First-principles data

When the Ga-Pt pair (GaSi–PtSi) in diamond cubic Si (spin magnetic moments of 0 and 1 μB in charge states +1 and 0, respectively) is calculated with DD-r2SCAN + one-dimensional multiphonon theory with HSE06 coupling (remark: from an extrapolated curve; such values missed their lab check badly, and real capture can be far faster), the σp(T = 300 K) for direct multiphonon capture of a hole at a defect of charge 0 is 2.4e-17 cm².
When an interstitial W atom (W_i) in 4H-SiC (spin magnetic moments of 0 and 1 μB in charge states +2 and +1, respectively) is calculated with r2SCAN + one-dimensional multiphonon theory with HSE06 coupling (remark: depends on where the coupling is taken; such values missed their lab check badly, and real capture can be far faster), the σp(T = 300 K) for direct multiphonon capture of a hole at a defect of charge +1 is 4.6e-19 cm².
We ran HISS + one-dimensional multiphonon theory with HSE06 coupling on the F-H pair (F_O–H_i) in monoclinic HfO2 (O site surrounded by 3 Hf atoms averaging 2.08 Å away, m_tot(q = -1) = 1 μB, m_tot(q = -2) = 0 μB, q = -2 not in its ground-state configuration) (remark: one charge is never the lowest (negative U); such values missed their lab check badly, and real capture can be far faster) and found that its σn (direct multiphonon, 300 K, q = -1) is 3e-19 cm².
When an interstitial C atom (C_i) in β-Si3N4 (spin magnetic moments of 0 and 1 μB in charge states +2 and +1, respectively) is calculated with DD-r2SCAN + one-dimensional multiphonon theory with HSE06 coupling (remark: such values missed their lab check badly, and real capture can be far faster), the σp(T = 300 K) for direct multiphonon capture of a hole at a defect of charge +1 is 5.6e-19 cm².